{"compound": "B2 LaIn", "method": "BEEF-vdW", "density of states within about 0.2 eV of the Fermi level [states/eV per atom]": 0.626, "mean Fermi velocity [10⁵ m/s]": 3.524, "Drude plasma energy (mean over directions) [eV]": 3.048, "resistivity times mean free path, ρλ (mean over directions) [10⁻¹⁶ Ω m²]": 29.14}
{"compound": "Ga₂Li₂SeTe₃", "space_group": "C2, monoclinic", "method": "LDA", "hole mass (harmonic mean over directions) [m_e]": 0.328}
{"compound": "K₄H₃F", "space_group": "I4/mmm, tetragonal", "system": "at 6 GPa", "method": "HISS", "theoretical band gap [eV]": 5.40}
{"compound": "GeSi₂", "space_group": "I4̄m2, tetragonal", "method": "r2SCAN", "theoretical smallest direct gap [eV]": 0.789}
{"compound": "Mn3FeAl4", "space_group": "P4/mmm", "system": "+1.5% biaxial strain in the (110) plane", "method": "PBEsol", "remark": "without LO-TO splitting", "highest zone-center phonon frequency [cm-1]": 360}
{"compound": "HgCd₃S₃Te", "space_group": "P3m1, trigonal", "method": "PBEsol", "volume [Å³/atom]": 27.0}
{"compound": "InFe₂Nb", "space_group": "Fm3̄m, cubic", "method": "r2SCAN", "formation energy [eV/atom]": 0.20}
{"compound": "AlB2-type NbB₂", "system": "+1.6% biaxial strain in the (10-10) plane", "method": "MS2", "volume [Å³/atom]": 9.4}
{"compound": "Ga₂Co₃V", "space_group": "P4/mmm, tetragonal", "method": "HSEsol", "bulk modulus [GPa]": 240}
{"compound": "Al₃GaN₃As", "space_group": "P3m1, trigonal", "system": "-1.6% biaxial strain in the (0001) plane", "method": "r2SCAN", "strain normal to the (0001) plane [%]": 1.189}
{"compound": "Pt₂PdTeS₅", "space_group": "Cm, monoclinic", "method": "LAK", "remark": "doubtful: it includes the strain energy of another functional's geometry", "formation energy [eV/atom]": -0.36}
{"compound": "InSc₂YN₄", "space_group": "P4/mmm, tetragonal", "method": "PBEsol", "volume [Å³/atom]": 12.4}
{"compound": "Zn₃HgTe₄", "space_group": "P3m1, trigonal", "method": "DD-RSH-CAM", "theoretical band gap [eV]": 1.46}
{"compound": "AgCuGa", "space_group": "Cc", "method": "PET-OMat-S (machine-learned potential)", "formation energy [eV/atom]": -0.01}
{"compound": "Y₂GeS", "space_group": "I4̄2d, tetragonal", "system": "on the lattice of In2GeS", "method": "PET-MAD-S 1.6 (machine-learned potential)", "lowest optical phonon at the zone centre (negative if imaginary) [cm⁻¹]": -58.66}
{"compound": "AlGa₃P₂Sb₂", "space_group": "Cmm2, orthorhombic", "method": "B3LYP", "theoretical smallest direct gap [eV]": 1.184, "shear modulus (Hill average) [GPa]": 41.88, "Young's modulus (Hill average) [GPa]": 101.7, "Poisson's ratio (Hill average)": 0.214, "Vickers hardness (empirical estimate) [GPa]": 6.324, "longitudinal speed of sound in a polycrystal [km/s]": 5.105}
{"compound": "Mg3Cd2ZnS6", "space_group": "P-4m2", "method": "r2SCAN", "formation energy [eV/atom]": -1.26}
{"compound": "2H-MoTe₂", "space_group": "P6₃/mmc, hexagonal", "expt.": "band gap 1.0 eV (single crystal, resistivity versus temperature)", "method": "M08-HX", "theoretical band gap [eV]": 2.98}
{"compound": "bismuthinite (Bi₂S₃)", "space_group": "Pnma, orthorhombic", "system": "+2.4% shear strain between [010] and [100]", "method": "PET-OMat-S+D3(BJ) (machine-learned potential)", "energy relative to the unstrained cell [meV/atom]": 0.951, "shear stress [GPa]": 0.452}
{"compound": "Zn₃SeTe₂", "space_group": "Imm2, orthorhombic", "method": "PET-OMAD-S+D3(BJ) (machine-learned potential)", "remark": "without LO-TO splitting", "highest zone-center phonon frequency [cm-1]": 228}
{"compound": "Os₄Si₃Ge", "space_group": "R3, rhombohedral", "method": "PBEsol", "lowest optical phonon at the zone centre (negative if imaginary) [cm⁻¹]": 118.1}
{"compound": "Cu2HgSiSeS2Te", "space_group": "Cm", "method": "HSE06", "volume [Å³/atom]": 22.5}
{"compound": "PtSrO₃", "space_group": "P6₃mc, hexagonal", "method": "PBEsol+U", "volume [Å³/atom]": 14.3}
{"compound": "ZnCaSi", "space_group": "Cmcm, orthorhombic", "method": "vdW-DF-C09", "density of states within about 0.4 eV of the Fermi level [states/eV per atom]": 0.278}